DFT results

When Cr substituting for Mn in Co3Fe4Mn (R-3m, no. 166) (1 out of 4) is calculated with r²SCAN, the density of states within about 0.4 eV of the Fermi level is 0.448 states/eV per atom, the spin polarisation near the Fermi level is -7.59 %, the net spin moment of the cell is 73.3 μB and the largest spin moment on one atom is 3.303 μB.
We ran r²SCAN+D3(BJ) on a neutral C-site vacancy (next to 6 Ti) in MoTi2C2Si (P63mc, no. 186) (48 atoms per supercell) and found that its density of states within about 0.4 eV of the Fermi level is 0.337 states/eV per atom.
When a neutral Al-site vacancy in Al6Ni (R-3, no. 148) (63 atoms per supercell) is calculated with GGA-PBEsol, the density of states within about 0.4 eV of the Fermi level is 0.385 states/eV per atom.
We ran AM05 on zirconium ruthenium phosphide (P31m, no. 157) (remark: doubtful: the average over energy may be far from the value at the Fermi level itself, and can even change the other way) and found that its density of states within about 0.4 eV of the Fermi level is 0.523 states/eV per atom.
When Pb6PtNiSrBa (Amm2, no. 38) is calculated with HSE, the density of states within about 0.4 eV of the Fermi level is 0.369 states/eV per atom and the energy of mixing from BaSrPt2Pb6 and BaSrNi2Pb6 in the Amm2 structure is 0.368 meV/atom.
When neutral Sn on the S site (next to 2 Sn and 1 V) in Sn3VS8 (R-3m, no. 166) (24 atoms per supercell) is calculated with r²SCAN, the density of states within about 0.4 eV of the Fermi level is 0.127 states/eV per atom, the spin polarisation near the Fermi level is 66.67 %, the net spin moment of the cell is 3.999 μB and the largest spin moment on one atom is 1.790 μB.
When Ir3UB2 (P6/mmm, no. 191) is calculated with GGA-PBEsol, the density of states within about 0.4 eV of the Fermi level is 1.101 states/eV per atom, the spin polarisation near the Fermi level is 64.47 % and the largest spin moment on one atom is 1.863 μB.
We ran r²SCAN on Co2FeGe2 (Pmma, no. 51) and found that its density of states within about 0.4 eV of the Fermi level is 0.634 states/eV per atom, its spin polarisation near the Fermi level is -35.03 % and its largest spin moment on one atom is 2.780 μB.